DFT results

DFT-PBEsol run on NiSbSe4 (space group P2/m), +2.25% biaxial strain in the (001) plane finished: density of states within about 0.2 eV of the Fermi level = 0.473 states/eV per atom, energy relative to the unstrained cell = 5.048 meV/atom, mean in-plane stress, positive in tension = 1.767 GPa
DFT-PBE run on Zn3Pb3S2Se4 (space group P4mm) finished: volume = 25.0 Å³ per atom
DFT-PBE run on titanium orthosilicate (space group Cmmm) finished: lowest optical phonon at the zone centre (negative if imaginary) = 26.66 cm⁻¹
DFT-PBEsol run on In2Pt3 (space group P6_3/mmc), -0.75% uniaxial strain along [0001] (remark: doubtful) finished: density of states within about 0.4 eV of the Fermi level = 0.205 states/eV per atom
DFT-PBEsol run on V2MgO4 (space group Cmcm) (remark: doubtful: it includes the strain energy of another functional's geometry) finished: energy of formation = -2.41 eV per atom
LAK run on InBPAs (space group Ima2) finished: computed band gap = 0.50 eV
DFT-PBEsol run on delta′-niobium nitride (space group P6_3/mmc), +2.4% biaxial strain in the (0001) plane finished: lattice constant a = 3.029 Å, lattice constant c = 5.432 Å, density = 8.228 g/cm³, mean distance to the nearest neighbour = 2.214 Å, shortest distance from N to its first shell of neighbours = 2.214 Å, longest distance from N to its first shell of neighbours = 2.214 Å [lab value: unstrained NbN (hexagonal): density 8.4 g/cm³; unstrained NbN (hexagonal, P63/mmc): a = 2.968, c = 5.548 Å]
DFT (r2SCAN) run on cubic perovskite potassium zinc fluoride, -2.25% uniaxial strain along [001], other dimensions held finished: mean electron mass = 0.46 electron masses
MACE-MPA-0 (machine-learned potential) run on Fe5Mn3 (space group Cmm2), +2.25% shear strain between [100] and [001] finished: energy relative to the unstrained cell = 2.254 meV/atom, shear stress = 2.871 GPa
MACE-MPA-0 (machine-learned potential) run on CrWMoN3 (space group P3m1) (remark: without LO-TO splitting) finished: top optical phonon = 556 cm⁻¹
DFT-PBE run on TiZrNbO6 (space group P3m1) finished: density of states within about 0.2 eV of the Fermi level = 0.496 states/eV per atom, spin polarisation near the Fermi level = 99.31 %, largest spin moment on one atom = 0.503 μB
DFT-PBE run on Mg2ZnO3 (space group Immm) (remark: without LO-TO splitting) finished: top optical phonon = 476 cm⁻¹